Computed values

In$_2$GaAlS$_6$ (indium gallium aluminum sulfide) (space group P$\bar{6}$m2, hexagonal) was studied in HSE06@PBE, where its computed bandgap equals 1.02 eV.
In the lab, BiTaO4 (phase not stated) shows a band gap of 2.6 eV. BiTaO$_4$ (bismuth tantalum oxide) (space group Cmmm, orthorhombic) (Cmmm symmetry prior to relaxation) was studied in GW (G0W0@PBE), where its computed bandgap equals 2.76 eV.
BiScO$_3$ (bismuth scandium oxide) (space group R3m, rhombohedral) was studied in GGA-PBE, where its computed bandgap equals 2.79 eV.
YScInN$_3$ (yttrium scandium indium nitride) (space group P3m1, trigonal) was studied in B3LYP, where its computed bandgap equals 2.70 eV.